Calculations on NiAg4TeO6 (P-1) with r²SCAN+U yield a distance to the convex hull of 0.0 meV/atom, a ρ of 7.16 g/cm3 and an E_form (SOC) of -0.761 eV per atom.
With r²SCAN shifted to the HSE06 gap, we obtain for NpLa3O7 (P-1) a refractive index approximately perpendicular to (001) at a wavelength of 589 nm of 1.99, a n(589 nm) at 40° from the b axis of 2.02 and a principal refractive index at 589 nm (31° from a) of 2.05.
Calculations on SrPd2Sb2 (P21/m) with DFT (r2SCAN) yield an Im ε_inter at ħω = 0.5 eV of 87, an Im ε_inter at ħω = 0.75 eV of 44, an Im ε_inter at ħω = 1 eV of 31, an Im ε_inter at ħω = 1.25 eV of 21, an Im ε_inter at ħω = 1.5 eV of 13 and an Im ε_inter at ħω = 2 eV of 7.4.
Calculations on Zn3Cu7Ca2 (P2/m) with DFT (r2SCAN) yield an average atomic basin volume of calcium from Bader analysis of 13.4 Å3, an average atomic basin volume of copper from Bader analysis of 15.6 Å3 and an average atomic basin volume of zinc from Bader analysis of 16.2 Å3.